## MgAl2O4 glass, reaction Al-O + H2O → Al-OH + H-O of one molecule with one Al-O bond, at one 1.82 Å bond picked as typical, with the attacked Al bonded to 5 O, and the leaving O to 2 Al and 1 Mg at angles of 98° and 116° to the bond
r2SCAN on r2SCAN+rVV10 geometries results
remark: the same calculation in r2SCAN+rVV10 missed its lab check on reaction energies; a learned potential made the glass; other bonds change too; the search is unsure in glasses with a metal; the molecule falls apart with no barrier; includes a lasting rearrangement of the glass
reaction energy (from the free gas and the empty glass, negative if favourable): 0.49 eV

## bare W(110), reaction BuCCH → C6H9* + H* (by C-H scission; BuCCH = 1-hexyne), 1.13 nm² cell
optB88-vdW//r2SCAN+rVV10 results
remark: not checked against measurements
reaction energy (from the separated reactants to the adsorbed products): -4.40 eV

## amorphous SiO2 with 4.1 OH per nm², reaction [C4H10O3P]* + Mo(CO)6 → [C4H10O3P]Mo(CO)5* + CO at a full inhibitor layer of butylphosphonic acid (bound by BuPO3H2 + OH* → PC4H10O3* + H2O; 3.4 per nm²), less one molecule per cell,, 1.45 nm² cell
HSE06-D3(BJ)//r2SCAN+rVV10 results
remark: not checked against measurements; one patch of a glass that a learned potential made; the separated products may be too high; the slab has a lower form
reaction energy (from the separated reactants to the separated products): 0.04 eV

## AlH2(CH3)(ads) → AlH2(ads) + CH3(ads) on RuAl(100) with Al termination
rev-vdW-DF2 results
remark: this method puts whole depositions too far uphill
reaction energy (each species adsorbed separately): 0.46 eV

## amorphous HfO2 with 6.7 OH/nm², reaction O-H* + Hf(MeCp)2Me(OMe) → O-Hf(MeCp)2Me* + MeOH (Hf(MeCp)2Me(OMe) = methoxo(methyl)bis(methylcyclopentadienyl)hafnium) at a full inhibitor layer of bis(dimethylamino)dimethylsilane (bound by SiMe2(NMe2)2 + H* → SiC4H12N* + C2H7N; 1.7 per nm²), 1.19 nm² cell
HSE06-D3(BJ)//r2SCAN+rVV10 results
remark: not checked against measurements; a product has no bond to the surface, and might desorb; a surface atom is drawn up, over an unknown barrier; one patch of a glass that a learned potential made
reaction energy (from the separated reactants to the adsorbed products): 0.48 eV
reaction energy (from the separated reactants to the separated products): 1.47 eV

## Cl-passivated Si(100)-2×1 with each dimer atom bonded to one Cl, reaction Cl* + Si2H6 → SiH3* + SiH3Cl, 1.18 nm² cell
rev-vdW-DF2//r2SCAN+rVV10 results
remark: not checked against measurements
reaction energy (from the separated reactants to the separated products): -0.30 eV

## the reaction CH3C(O)2CHC(CH3)O* → acac* + O* on Ru(0001), acac: acetylacetonate
optB88-vdW//rev-vdW-DF2 results
remark: not checked against measurements
reaction energy (each species adsorbed separately): -1.15 eV

## Si32C16O48H32 model of organosilicate glass (SiCOH) in which one bridge in four is CH2, reaction Si-O + H2O → Si-OH + H-O of one molecule with one Si-O bond, at one 1.62 Å bond picked for a low product, with the attacked Si bonded to 4 O, and the leaving O to 2 Si at an angle of 162° to the bond
rev-vdW-DF2 on r2SCAN+rVV10 geometries results
remark: the same calculation in r2SCAN+rVV10 missed its lab check on reaction energies; the glass is a bond-switching model
reaction energy (from the free gas and the empty glass, negative if favourable): -0.42 eV

## reaction AlH(EtCp)* → AlH* + (EtCp)* on Al/Co-terminated CoAl(110)
rev-vdW-DF2 results
remark: this method puts whole depositions too far uphill
reaction energy (each species adsorbed separately): 0.05 eV

## the reaction cyclo[SiSiSi]* → SiSiSi* on Rh(111)
r2SCAN+rVV10//rev-vdW-DF2 results
remark: not checked against measurements; an adsorbate's atoms are at most weakly bonded to each other; the slab's lower magnetic state isn't used
reaction energy (each species adsorbed separately): 0.09 eV

## the reaction MoCl* → Mo* + Cl* on Si-terminated tetragonal MoSi2(112)
RPBE//rev-vdW-DF2 results
remark: this method puts whole depositions too far uphill
reaction energy (each species adsorbed separately): 0.61 eV

## amorphous InGaZnO4 at zero adsorbate coverage, etch step *Zn + *OH + HBr(g) → *Zn-Br + H2O(g) (HBr turning OH into H2O, with its Br going to Zn; once the site has reacted with 1 HBr), 1.16 nm² cell
r2SCAN+rVV10 results
remark: not checked against measurements; one patch of a glass that a learned potential made
reaction energy (from the separated reactants to the separated products): 0.46 eV

## otherwise hydrogen-terminated Si(001) 2x1 surface, reaction SiH2Cl* → SiH* + HCl(g) (elimination from an adsorbed fragment; the group's Cl leaves with one of its own H atoms) at the two atoms of one dimer (Ge-SiH2Cl and Ge-H), 2.36 nm² cell
RPBE//r2SCAN+rVV10 results
remark: not checked against measurements
reaction energy (to the separated products): 2.48 eV
reaction energy (to the adsorbed products, before desorption): 2.59 eV
desorption energy of the gaseous product: -0.11 eV

## otherwise hydrogen-terminated Ge(001) 2x1 surface, reaction Cl* + H* → HCl(g) (recombinative desorption) at the two atoms of one dimer (Ge-Cl and Sn-H), 2.56 nm² cell
rev-vdW-DF2//r2SCAN+rVV10 results
remark: not checked against measurements
reaction energy (to the separated products): 1.34 eV
reaction energy (to the adsorbed products, before desorption): 1.10 eV
desorption energy of the gaseous product: 0.24 eV

## Ta(N(CH3)2)* → Ta* + N(CH3)2* on the Al-terminated Al3Ta(110) surface
RPBE//rev-vdW-DF2 results
remark: this method puts whole depositions too far uphill
reaction energy (each species adsorbed separately): 0.72 eV

## *Al(CH3)2Br → *Al(CH3)2 + *Br over Mo(111)
RPBE//rev-vdW-DF2 results
remark: this method puts whole depositions too far uphill
reaction energy (each species adsorbed separately): -0.23 eV

## *NH2N → *NH2 + *N over Ni(111)
r2SCAN+rVV10//rev-vdW-DF2 results
remark: not checked against measurements
reaction energy (each species adsorbed separately): -0.97 eV

## Re(0001) with 1.0×10¹⁴ O/cm² on its terrace, etch step *ReO + *O → ReO2(g) (the Re is an adatom, and takes O from the terrace), 1.05 nm² cell
rev-vdW-DF2//r2SCAN+rVV10 results
remark: not checked against measurements; the open-shell product is less sure
reaction energy (to the separated products): 5.61 eV
desorption energy of the gaseous product: 5.31 eV
desorption energy of the gaseous product (from its lowest adsorbed form found): 5.81 eV

## breakdown of Al(C2H5)I already adsorbed on Al-terminated θ-CuAl2(001) into co-products AlI* and C2H5*
rev-vdW-DF2 results
remark: this method puts whole depositions too far uphill
reaction energy (each species adsorbed separately): 0.17 eV

## clean (100) surface of TiN, reaction RuO4 → RuO4* (between the inhibitors) at a full inhibitor layer of benzotriazole (bound by benzotriazole → C6H4N3* + ½ H2; 5.0 per nm²), 1.78 nm² cell
rev-vdW-DF2//r2SCAN+rVV10 results
remark: not checked against measurements
reaction energy (from the separated reactants to the adsorbed products): -2.33 eV

## elementary step acac* + H2O* -> Hacac* + OH* on the Pt(111) surface, Hacac: acetylacetone (enol), acac: acetylacetonate
rev-vdW-DF2 results
remark: not checked against measurements
reaction energy (each species adsorbed separately): 0.30 eV

## α-AlF3(01-12) with one added AlF3 unit, ligand transfer F* + Sn(acac)2 → acac* + SnF(acac), which hands acac to the added Al atom (originally bonded to 5 F), 1.92 nm² cell
r2SCAN+rVV10 results
remark: not checked against measurements; the product has a lower form
reaction energy (from the separated reactants to the separated products): -0.48 eV
desorption energy of the gaseous product: 1.62 eV

## the reaction CHCHCHCHC* → CHCHCHC* + CH* on Ir(111)
RPBE//rev-vdW-DF2 results
remark: not checked against measurements
reaction energy (each species adsorbed separately): -0.06 eV

## amorphous TiO2 with 4.1 OH/nm², reaction Ru(tmm)(CO)3 → Ru(tmm)(CO)2* + CO (Ru(tmm)(CO)3 = tricarbonyl(trimethylenemethane)ruthenium) at a full inhibitor layer of trimethoxy(propyl)silane (bound by Si(nPr)(OMe)3 + H* → SiC5H13O2* + CH4O; 2.0 per nm²), less one molecule per cell,, 1.46 nm² cell
r2SCAN+rVV10 results
remark: not checked against measurements; one patch of a glass that a learned potential made
reaction energy (from the separated reactants to the adsorbed products): 0.81 eV
reaction energy (from the separated reactants to the separated products): 1.09 eV

## reaction AlH(N(CH3)3)* → Al(N(CH3)3)* + H* on Al-terminated γ-TiAl(110)
optB88-vdW//rev-vdW-DF2 results
remark: this method puts whole depositions too far uphill
reaction energy (each species adsorbed separately): -0.31 eV

## hydroxylated monoclinic ZrO2 (-111) surface with a bridging OH density of 4.5 nm⁻², reaction O-H* + MoO2Cl2 → O-MoO2Cl* + HCl at a full inhibitor layer of butanethiol (bound by BuSH + OH* → C4H9S* + H2O; 3.0 per nm²), less one molecule per cell,, 1.33 nm² cell
rev-vdW-DF2//r2SCAN+rVV10 results
remark: not checked against measurements; the separated products may be too high
reaction energy (from the separated reactants to the separated products): -0.34 eV

## Cu2O(100) with bridging OH at an areal density of 5.6/nm², standing in for copper's native oxide, reaction Hf(NMe2)4 → Hf(NMe2)3* + NMe2* (Hf(NMe2)4 = tetrakis(dimethylamido)hafnium) at a full inhibitor layer of 3-hexyne (bound by hexyne + H* → C6H11*; 2.8 per nm²), less one molecule per cell,, 1.43 nm² cell
optB88-vdW//r2SCAN+rVV10 results
remark: not checked against measurements; a product has no bond to the surface, and might desorb
reaction energy (from the separated reactants to the adsorbed products): -1.02 eV

## a-Si3N4 slab terminated by NH2 (4.3 nm⁻²) and NH (4.3 nm⁻²), reaction N-H* + HfCp2Cl2 → N-Hf(C5H5)2Cl* + HCl (HfCp2Cl2 = dichlorobis(cyclopentadienyl)hafnium), 1.16 nm² cell
rev-vdW-DF2//r2SCAN+rVV10 results
remark: not checked against measurements; its edge-sharing tetrahedra may be unusually reactive; one patch of a glass that a learned potential made; the slab has a lower form
reaction energy (from the separated reactants to the separated products): 0.53 eV

## the reaction Ta(N(CH3)2)(NH2)* → Ta(NH2)* + N(CH3)2* on N-terminated ε-TaN(10-11)
RPBE//rev-vdW-DF2 results
remark: this method puts whole depositions too far uphill
reaction energy (each species adsorbed separately): 0.12 eV

## dissociation of adsorbed SiClF3 into adsorbed SiClF2 and an adsorbed F atom on Si-terminated PtSi(011) (axes b < a < c)
RPBE//rev-vdW-DF2 results
remark: not checked against measurements
reaction energy (each species adsorbed separately): -1.09 eV

## fluorinated β-Ga2O3 (010) surface with an F coverage of 11.6 nm⁻², ligand transfer F* + Ga(CH3)3 → CH3* + GaF(CH3)2, which hands CH3 to a top Ga atom (originally bonded to 3 F and 2 O), 1.37 nm² cell
RPBE//r2SCAN+rVV10 results
remark: not checked against measurements; the product has a lower form; the surface is metastable, as it has a lower form
reaction energy (from the separated reactants to the separated products): 0.22 eV
desorption energy of the gaseous product: 1.61 eV

## MoOBr3* → MoOBr2* + Br* on the Mo/N-terminated β-Mo2N(001) surface
r2SCAN+rVV10//rev-vdW-DF2 results
remark: this method puts whole depositions too far uphill
reaction energy (each species adsorbed separately): 0.16 eV